[r²SCAN+rVV10] perovskite BaTiO3:Y,F (1 Y_Ti + 1 F_O per 8 f.u.), most stable configuration found, fully relaxed, P1 symmetry, pseudocubic a ≤ b ≤ c (remark: not checked against measurements; the cell is polar, so this may be a frozen ferroelectric's response; includes local shifts around the defects): ionic polarization calculated from formal charges = 16.6 μC/cm²
[r²SCAN+rVV10] a (111) superlattice of perovskite SrTiO3 and LaScO3, 2 and 2 cation planes in turn, stress-free, space group P1, pseudocubic axes a ≤ b ≤ c (remark: not checked against measurements; the cell is polar, so this may be a frozen ferroelectric's response; omits the quantum motion that keeps real SrTiO3 non-polar): ionic polarization calculated from formal charges = 5.8 μC/cm²
[DFT-LDA] perovskite CaTiO3 with 1 Y for Ti and 1 interstitial H in 8 formula units, lowest arrangement found, stress-free, space group P1, pseudocubic axes a ≤ b ≤ c (remark: not checked against measurements; the cell is polar, so this may be a frozen ferroelectric's response; includes local shifts around the defects): ionic polarization calculated from formal charges = 10.3 μC/cm²
[GGA-PBEsol] perovskite CaTiO3, (001) film at +3% biaxial strain, space group Pmn21, pseudocubic axes a ≤ b (remark: not checked against measurements; the cell is polar, so this may be a frozen ferroelectric's response): ionic polarization calculated from formal charges = 26.3 μC/cm²